First-principles data

crystal, space group, case, theory, remark, result
"tetragonal ZrO2 (P42/nmc) doped with carbon on 3.12% of the anion sites, charge-balanced by oxygen vacancies on 3.12% of the O sites", -, Zr32C2O60 cell at its equilibrium lattice parameters, r²SCAN+rVV10, -, theoretical density 6.043 g/cm3; ω_eff of the polar phonons 235 cm⁻¹
TaC, Fm-3m, "In on C's site, rich limits set by the pure elements or spontaneous vacancies, ignoring other compounds", PBEsol on r²SCAN geometries, not checked against measurements, "solution energy of In under Ta-rich conditions, relative to bulk In 7.71 eV; solution energy of In under C-rich conditions, relative to bulk In 8.14 eV"
amorphous Ga2O3, -, "O atom (bonded to 3 Ga; 3.59 Å from the defect) at interstitial H (charge +1; as a hydroxyl; nearest metals Ga at 2.3 Å, Ga at 2.6 Å, Ga at 2.7 Å, Ga at 2.7 Å and Ga at 2.9 Å)", HSE06 on r²SCAN geometries, such values missed their lab check; a learned potential made the glass, C_Q(¹⁷O) 6.09 MHz
clean Ge(111)-2×2 with adatoms, -, "reaction PH2C(CH3)3(g) → PHC(CH3)3* + H* (dissociative adsorption; PHC(CH3)3 goes to the Ge rest atom and H to the Ge adatom) at an adatom and the nearest rest atom (bare Ge and bare Ge), 1.66 nm² cell", RPBE//r²SCAN+rVV10, not checked against measurements, ΔE_ads before reaction (negative if bound) 0.19 eV; reaction energy from separated reactants to product 0.03 eV
hydroxylated wurtzite ZnO(0001) surface with 5.6 OH per nm² in bridge sites, -, "surface O atom (bonded to H and Zn, and to Ga of the adsorbate; 0.6 Å above the adsorbate-free surface's top heavy atom) beside the adsorbed product of the step O-H* + GaCl3 → O-GaCl2* + HCl, coverage = 0.92/nm2", r²SCAN ΔSCF on r²SCAN+rVV10 geometries, "its lab check passed, but had no case like this; the slab has an unscreened polarization field; the slab's own field lowers the top's lines by roughly 0.2 eV against the substrate's; the product may have lower forms", "O 1s binding energy (referenced to the vacuum level of the adsorbate-free surface, calibrated to one measured line) 535.52 eV; ΔBE(O 1s) vs. the substrate peak 2.25 eV; initial-state O 1s chemical shift referenced to the substrate signal 0.99 eV"
α-Ga2O3 (R-3c) with Hf on 3.12% of the Ga sites (1.3×10²¹ cm⁻³), -, "periodic array of neutral dopants, at the undoped r2SCAN lattice, no spin-orbit coupling", LAK on r²SCAN geometries, not checked against measurements, "rms electron–impurity matrix element times supercell volume at momentum transfer 0.70 Å⁻¹, 1.31 eV from the band edge 33 eV Å³"
a single Sn adatom at an A step (with a square microfacet) of Ti(0001), -, -, transition-state theory on RPBE with PBEsol's prefactor, the same calculation in r2SCAN+rVV10 missed its lab check on barriers, "jump rate per path parallel to the step at its foot, 25 °C 7.9e+08 s⁻¹; jump rate per path parallel to the step at its foot, 100 °C 3.7e+09 s⁻¹; jump rate per path parallel to the step at its foot, 250 °C 2.1e+10 s⁻¹; jump rate per path parallel to the step at its foot, 400 °C 5.7e+10 s⁻¹"
Si–Si scission by HF(aq) in SiH3-SiH3 (Si cluster model), -, "no extra explicit waters, [etchant] = 1 mol/L, direct path with no adduct formed", ωB97M-V/SMD//B3LYP-D4, this method missed its lab check, "ΔEel(separated reactants → reactant complex) -4.3 kJ/mol; electronic energy of the transition state relative to the separated reactants (Si-F forms, Si-Si breaks and H transfer) 160.6 kJ/mol; electronic energy ΔE of the product complex referenced to the free reactants -119.4 kJ/mol"
4H-SiC, P63mc, "C on Si's site next to F on C's site, 4H polytype, charge 0, spin 1/2, on the hexagonal site of Si and the quasi-cubic site of C, about Cs symmetry, nucleus: Si with 4 C at 1.88 to 1.91 Å, 2.8 Å from the atom with the most spin, mean of 2 alike", DFT-HSE06, -, integrated spin magnetization in the atom's Voronoi volume 0.013 electrons; integrated s spin density inside the atomic PAW sphere 0.003 electrons; Np↑ − Np↓ in the atom's PAW sphere 0.005 electrons; atomic d spin population ρd (PAW sphere) 0.001 electrons
the reaction HI* → H* + I* on Ni/Si-terminated NiSi(111) precovered with 6.0 I per nm², -, 1.16 nm² cell, harmonic transition-state theory on rev-vdW-DF2, this method missed its lab check on clean surfaces' barriers, "log10 of the reactive sticking probability at 300 °C, assuming no blocking by the layer -6.0"
amorphous In-Ga-Zn oxide (In:Ga:Zn = 3:1:1), -, "In atom (bonded to 6 O; 3.81 Å from the defect) at an O vacancy with one H 4.0 Å away (charge -1; as H on metal; the missing O was bonded to 2 In and 2 Zn; the metals nearest to the vacant site are Ga at 1.6 Å, In at 1.6 Å, Zn at 2.1 Å, Ga at 3.2 Å and Zn at 3.4 Å)", DFT-r2SCAN, "such values missed their lab check, which had only other elements; a learned potential made the glass; it may ionize in a larger cell; metals trap two of the electrons, and in HSE06 such forms are almost never as stable as charge +1", QCC C_Q for In-115 163 MHz; asymmetry parameter of the nuclear quadrupole interaction 0.77
α-Ga2O3 (R-3c) containing 1.3×10²¹ cm⁻³ substitutional Ce on Ga sites (3.12% site fraction), -, "periodically repeated neutral dopants, lattice constants fixed at the undoped r2SCAN values, no SOC", TASK on r²SCAN geometries, "not checked against measurements; dopant states pin the Fermi level, so the carrier count is an estimate", computed mean energy of the minority-spin in-gap impurity band above the valence band maximum 0.28 eV; computed minimum energy E_min of the impurity-derived minority-spin gap states (vs. VBM) 0.12 eV; computed top of the minority-spin in-gap impurity band relative to the VBM 0.38 eV; occupancy of the minority-spin in-gap impurity band 100 %; proportion of the impurity-induced minority-spin gap states residing on cerium 8 %; contribution of the atoms neighboring Ce to the minority-spin in-gap impurity band 48 %